DFT results

GeH4 adsorbed on the clean Cu(100) surface, coverage 0.99 per nm², reacted: split into GeH3 (on Cu) and H (on Cu), 1 Ge-H bond opened; r²SCAN+rVV10; nonlocal dispersion contribution to the adsorption energy: -0.31 eV
F2 on unpassivated hexagonal La2O3(0001), coverage 0.83 per nm², reacted: split into 2 × F (on La), 1 F-F bond opened; r²SCAN+rVV10; nonlocal dispersion contribution to the adsorption energy: -0.11 eV